First-principles data

Task: estimate the HSE06 hybrid DFT result for a (001)-oriented PbF3 surface in Fm-3m (4.5 Å thick film).
Answer: mean nearest-neighbour distance 2.108 angstrom, film thickness measured between the outermost atomic centers 3.956 angstrom and minimum interatomic distance 1.978 angstrom